Calculations on the H(i)–Ba(Hf) pair in monoclinic hafnia (charge -3, C1 symmetry, local vibrational mode: the 2nd highest of 3) with r²SCAN (remark: may depend on the cell's size and k-points) yield a H→D isotope shift of the defect's harmonic vibrational frequency of -356.1 cm-1 and a harmonic frequency ratio r = ω(H)/ω(D) for deuterium substitution of the defect's hydrogen of 1.379.

With r²SCAN, we obtain for Ge on Ga's site next to interstitial N in wurtzite GaN [P63mc] (charge 0, Cs symmetry, local vibrational mode: the 4th highest of 5, in a phonon gap) (remark: its lab check passed, but had no case like this) a harmonic ¹⁴N → ¹⁵N isotope shift for the defect N atom of -5.4 cm-1 and a harmonic isotopic shift on substituting ¹⁵N for ¹⁴N at a site 1.43 Å from the defect's N of -4.4 cm-1.

Calculations on the N(i)–C(Si) pair in Si (silicon) (charge +1, Cs symmetry, local vibrational mode: the 2nd highest of 5) with r²SCAN yield a harmonic ¹⁴N → ¹⁵N isotope shift for the defect N atom of -19.9 cm-1.

Calculations on the H(i)–Ge(Si) pair in β-silicon nitride (charge +1, C1 symmetry, local vibrational mode: the 2nd highest of 4, a bend or wag of H across its bond to N) with r²SCAN yield a harmonic ¹⁴N → ¹⁵N isotope shift for an N atom 1.07 Å from the defect H atom of -2.0 cm-1.